Computed values

With r2SCAN+rVV10, we obtain for Cu$_{2}$SnTe$_{3}$ (No. 44) a root-mean-square displacement of Cu along one axis at 0 K of 0.052 Å, a root-mean-square displacement of Sn along one axis at 0 K of 0.041 Å and a root-mean-square displacement of Te along one axis at 0 K of 0.040 Å.

Calculations on KO$_{12}$P$_{3}$Sn$_{4}$ (No. 161) with r2SCAN yield a root-mean-square displacement of K along one axis at 0 K of 0.059 Å, a root-mean-square displacement of Sn along one axis at 0 K of 0.044 Å, a root-mean-square displacement of P along one axis at 0 K of 0.045 Å and a root-mean-square displacement of O along one axis at 0 K of 0.065 Å.